{"formula": "ordered Al2S2Te0.5Se0.5", "sg": "Cm, No. 8", "xc": "HSE12s", "remark": "doubtful: it includes the strain energy of another functional's geometry", "mixing energy relative to Al2S2Se and Al2S2Te in the C2/m structure [meV/atom]": 4.645}